Simulation summary

- HfZrVN3 in P3m1: DFT (PBEsol) (remark: doubtful: the cell's symmetry or starting geometry may have kept it from a lower structure) average DOS within approximately ±0.4 eV of the Fermi level 0.545 states/eV per atom